Computed values

r2SCAN meta-GGA gives hexagonal Ti4GaAs in P-6m2 a G of 78 GPa and an E-modulus of 195 GPa. r2SCAN+rVV10 predicts that rhombohedral CsAg4Sb2 in R-3m has a G of 15 GPa and an E-modulus of 40 GPa.